First-principles data

Crystal	Space group	Case	Theory	Result
Ba3VO6	P-1	-	r²SCAN	net magnetic moment μ 0.06 μB/atom
KCu$_2$Sb$_2$	C2/m	-	r²SCAN	V/N 22.9 Å³ per atom
LiZn$_2$InSe$_4$	I-42m	-	r2SCAN+rVV10	V/N 23.9 Å³ per atom
PbNiF$_6$(0001) slab	R-3	-	r2SCAN+U	surface formation energy 0.51 J m-2
TaGa3	I4/mmm	(110) surface	r²SCAN	WF 4.00 eV
TlFeO3	Pnma	-	r2SCAN+U	largest altermagnetic band splitting 0.20 eV; average AM spin splitting 0.024 eV; stabilization energy of the best altermagnetic state over the best non-altermagnetic state 23.3 meV per magnetic atom
NiRh	P4/mmm	-	r²SCAN	ΔH$_f$ 0.04 eV/atom
Sc$_2$V$_3$O$_8$	C2/m	-	r²SCAN	largest atom-resolved magnetic moment 1.38 Bohr magnetons; μ$_{0M}$ 0.00 T; ferromagnetic stabilization energy relative to the lowest competing magnetic order -16 meV per magnetic atom
Nb4V2Si5	Ibam	-	r²SCAN	incompressibility 204 GPa
BiInO4	P2/c	(111) surface	r2SCAN+rVV10	ionization potential (IP) 6.16 eV
CoSn(210) slab	P2$_1$3	nonmagnetic calculation	PBEsol	surface formation energy 1.23 J m-2
Ca$_2$FeIrO$_6$ double perovskite	-	-	r2SCANh	calculated minimum direct band gap 1.17 eV; density ρ 6.25 g/cc; energy relative to competing phases 0 meV atom⁻¹
Ta2O5	C2	-	an optimally tuned hybrid (PBE-based, with a spin-orbit correction)	calculated E$_g$^dir − E$_g$ (optimally tuned hybrid) 0.51 eV
CaCu$_6$As$_4$(105) slab	I4/mmm	-	r²SCAN	WF 4.65 eV
V$_3$C(041) slab	Cmcm	-	r²SCAN	surface formation energy 2.92 J m-2
PoO$_2$	Fm-3m	-	r²SCAN	shear elastic modulus 83 GPa; Young's modulus E 217 GPa